DFT results

Task: estimate the r2SCAN result for a neutral Cd vacancy defect in tetragonal Na$_2$SrCd$_2$ (space group I4/mmm) (Cd-rich).
Answer: defect formation enthalpy ΔH$_f$ 0.54 eV

Task: estimate the r2SCAN result for a neutral Zn vacancy defect in rhombohedral La$_3$Rh$_7$Zn$_2$ (space group R$\bar{3}$m) (Zn-rich).
Answer: defect formation enthalpy ΔH$_f$ 1.84 eV

Task: estimate the r2SCAN result for a neutral Zn vacancy defect in wurtzite-derived Zn$_3$MoN$_4$ (under Zn-rich growth conditions, 2a site at x = 0, y = 0.17, z = 0).
Answer: defect formation enthalpy ΔH$_f$ 4.79 eV

Task: estimate the r2SCAN result for a neutral Ca vacancy defect in orthorhombic Ca$_2$In (space group Pnma) (4c site (0.03, 0.25, 0.2), under Ca-rich conditions).
Answer: defect formation enthalpy ΔH$_f$ 1.71 eV

Task: estimate the r2SCAN result for a neutral Mn vacancy defect in orthorhombic Mn$_2$GeS$_4$ (space group Pnma) (4c site (0.27, 0.25, -0.01), under Mn-rich conditions).
Answer: defect formation enthalpy ΔH$_f$ 3.00 eV

Task: estimate the r2SCAN result for a neutral S vacancy defect in tetragonal Ag$_2$MgSnS$_4$ (space group P$\bar{4}$2m) (S-rich).
Answer: defect formation enthalpy ΔH$_f$ 1.87 eV

Task: estimate the r2SCAN result for a neutral Cu vacancy defect in stannite Cu$_2$CdGeSe$_4$ (Cu-rich).
Answer: defect formation enthalpy ΔH$_f$ 0.25 eV

Task: estimate the r2SCAN result for a neutral Ba vacancy defect in monoclinic Ba$_{20}$Ga$_5$Ir$_7$O$_{44}$ (space group Pm) (under Ba-rich growth conditions, 1a site at x = 0.07, y = 0, z = 0.73).
Answer: defect formation enthalpy ΔH$_f$ 6.14 eV

Task: estimate the r2SCAN result for a neutral Nb vacancy in Nb4BC2 (space group Cmcm) (site 8f at 0 0.27 0.62, Nb-rich).
Answer: defect formation enthalpy ΔH$_f$ 4.09 eV

Task: estimate the r2SCAN result for a neutral Zr vacancy defect in hexagonal ZrPtGa (space group P$\bar{6}$2c) (Zr-rich).
Answer: defect formation enthalpy ΔH$_f$ 3.70 eV

Q: What does r2SCAN give for a neutral Al vacancy defect in β-Mn-type Mo$_3$Al$_2$C (Al-rich)?
A: The defect formation enthalpy ΔH$_f$ is 0.99 eV.

Q: What does r2SCAN give for a neutral Ru vacancy in ScRuP (space group P-62m) (Ru-rich)?
A: The defect formation enthalpy ΔH$_f$ is 1.36 eV.